Calculated properties

Crystal, Case, Method, Remark, Result
N(CH3)3* → CH3N(CH2)CH3* + H* on Al/Ru-terminated RuAl(110), -, rev-vdW-DF2, -, "stretched C-H bond length in the TS geometry (bond breaking) 1.50 Å; absolute value of the transition-state imaginary frequency, frozen slab 915 cm⁻¹; net charge on the adsorbate at the saddle point (Bader partitioning) -0.12 e; ZPE correction to the forward barrier -0.16 eV"
the reaction Rh(acac)3* → Rh(CH3C(O)CHC(CH2)O)(acac)2* + H* on Rh(211) precovered with 1.1 acac per nm², "1.78 nm² cell, acac: acetylacetonate", rev-vdW-DF2, "the barrier may be too high, as the path starts above the reactants' lowest state", "stretched C-H bond length in the TS geometry (bond breaking) 1.44 Å; absolute value of the transition-state imaginary frequency, frozen slab 657 cm⁻¹; net charge on the adsorbate at the saddle point (Bader partitioning) -0.46 e; ZPE correction to the forward barrier -0.17 eV"
CH2CHCH* → CHCHCH* + H* on Ir(100), -, rev-vdW-DF2, -, "stretched C-H bond length in the TS geometry (bond breaking) 1.47 Å; absolute value of the transition-state imaginary frequency, frozen slab 697 cm⁻¹; net charge on the adsorbate at the saddle point (Bader partitioning) -0.30 e; ZPE correction to the forward barrier -0.08 eV"
reaction Ru(cymene)(chd)* + O* → Ru(cyclo[CH2CHCHCHCHCH])(cymene)* + OH* on Ru(0001) precovered with 7.5 O per nm², "1.59 nm² cell, chd: 1,3-cyclohexadiene, cymene: p-cymene", rev-vdW-DF2, -, "stretched C-H bond length in the TS geometry (bond breaking) 1.32 Å; H···O distance in the TS geometry (bond making) 1.32 Å; absolute value of the transition-state imaginary frequency, frozen slab 1300 cm⁻¹; net charge on the adsorbate at the saddle point (Bader partitioning) 0.23 e; ZPE correction to the forward barrier -0.18 eV"